{"compound": "InSb (F-43m) with Ca replacing 3.12% of the In atoms (4.5×10²⁰ cm⁻³)", "system": "ordered doping with neutral centers, lattice parameters constrained to undoped r2SCAN+rVV10 values, excluding spin-orbit coupling", "method": "LAK on r2SCAN geometries", "remark": "not checked against measurements", "shift of the valence band edge on doping (aligned at the host's cores) [eV]": 0.021, "spectral weight kept by the valence band edge [%]": 97, "share of the valence band edge on Ca [%]": 1.4, "shift of the conduction band edge on doping (aligned at the host's cores) [eV]": 0.091, "spectral weight kept by the conduction band edge [%]": 90, "share of the conduction band edge on Ca [%]": 0.1}
{"compound": "monoclinic HfO2", "space_group": "P21/c", "system": "Sn on Hf's site next to Y on Hf's site, charge +1, spin 1, about C1 symmetry, nucleus: O with 3 Hf at 2.03 to 2.16 Å, 2.76 Å from the atom with the most spin", "method": "HSE06", "principal ¹⁷O hyperfine value (smallest in size) [MHz]": 0.45, "principal ¹⁷O hyperfine value (middle in size) [MHz]": 0.62, "principal ¹⁷O hyperfine value (largest in size) [MHz]": -14.1, "core-polarization part of the isotropic ¹⁷O hyperfine coupling [MHz]": 4.09}
{"compound": "Si0.5Ge0.5(100)-(2×1), with one H on each dimer atom", "system": "etch step (*Si)2(*SiH)GeF + HF(g) → (*Si)2GeF2 + *SiH2 (HF breaking the Ge-Si dimer bond), Ge site with initial d(Ge–F) = 1.76 Å and d(Ge–Si) = 2.40, 2.41, 2.45 Å, 1.22 nm² supercell", "method": "transition-state theory on rev-vdW-DF2//r2SCAN+rVV10", "remark": "r2SCAN+rVV10 missed its lab check on barriers; one random arrangement of the alloy", "log10 of the rate constant of crossing the barrier in s⁻¹ (from the adsorbed state, 25 °C)": -11.6, "log10 of the rate constant of crossing the barrier in s⁻¹ (from the adsorbed state, 250 °C)": -1.1, "log10 of the rate constant of crossing the barrier in s⁻¹ (from the adsorbed state, 600 °C)": 4.4}
{"compound": "amorphous phase of In-Ga-Zn-O with 3:2:1 cation stoichiometry", "system": "O atom (neighbours In at 2.05 Å (which has 4 O), In at 2.11 Å (6 O), In at 2.28 Å (6 O)), defect-free quenched configuration #5, spectral broadening 1 eV, measured ZnO peak used as the energy calibration standard", "method": "r2SCAN with a full core hole", "remark": "not checked against measurements; a learned potential made the glass", "peak cross-section of the O K-edge absorption (1st of 3 peaks) [Mb]": 1.29, "peak cross-section of the O K-edge absorption (2nd of 3 peaks) [Mb]": 0.62, "peak cross-section of the O K-edge absorption (3rd of 3 peaks) [Mb]": 0.65}
{"compound": "a-SiO2 (4.1 OH/nm²)", "system": "gain peak (mostly the antisymmetric Si-O stretch of O bonded to two Si) in the infrared difference spectrum (after less before, reacting groups only, field normal to the surface, 20 cm-1 line width) of the step O-H* + SiMe2(NMe2)2 → O-SiMe(NMe2)2* + CH4, 1.5 nm² supercell", "method": "r2SCAN+rVV10", "remark": "not checked against measurements; one small patch, and a learned potential made the glass; the product may have lower forms", "infrared intensity gained (per cell, as that of one line of the same height) [km/mol]": 140}
{"compound": "single interstitial Rh atom in a-GeSe2", "system": "total charge +3, EF halfway between the band edges, sample mean over cells with the metal at each cell's lowest-energy site", "method": "r2SCAN+rVV10 on r2SCAN geometries", "remark": "not checked against measurements; a learned potential made the glass; the guest binds to a flaw of the glass in some cells; the glass settled further in some cells", "solution energy (against bulk Rh) [eV]": 2.18, "solution energy (against a free Rh atom) [eV]": -3.61}
{"compound": "AlP (F-43m) with C replacing 1.56% of the P atoms (3.8×10²⁰ cm⁻³)", "system": "neutral dopants in a periodic supercell, undoped r2SCAN lattice parameters, without SOC", "method": "LAK on r2SCAN geometries", "remark": "not checked against measurements", "Fermi level below the valence band edge (undoped host with as many holes in jellium) [eV]": 0.080}
{"compound": "clean β-Ga2O3(010)", "system": "ordered monolayer of the phosphonic acid C18H39O3P (R-PO(OH)2 → RPO3H* + H*, R = octadecyl, H* on a surface anion), Γ = 1.46 molecules nm⁻², 1/cell", "method": "r2SCAN+rVV10 on rev-vdW-DF2 geometries", "remark": "this kind of calculation missed its lab check; such changes were mostly too negative; protons moved, so the layer isn't quite the equation's product", "change in work function on coating (the step in the vacuum level, with no band bending) [eV]": -0.34}